Mn2Fe (space group C2/m) was studied in PBEsol, where its lowest Γ-point phonon frequency excluding acoustic modes (imaginary reported as negative) equals 166.8 cm⁻¹.
Within TM, a 2D sheet of In2SSe2 (space group C2/m) (1-layer-thick film) (remark: doubtful: it includes the strain energy of another functional's geometry) is found to have a ΔH_f of -0.52 eV atom⁻¹.